Calculated properties

[PBE0] Ca2ScAgTe4 (P2/m): calculated Eg = 1.7 eV
[HISS] CdHgSeTe (Pmc2_1), (110) facet, 7.7 Å film: calculated Eg = 2.0 eV
[BLYP] ordered Mg0.2Zn0.8Rh (P4/mmm): calculated Eg = 0.0 eV
[r2SCAN] Ta2RuCo2Ni3 (Amm2): calculated Eg = 0.0 eV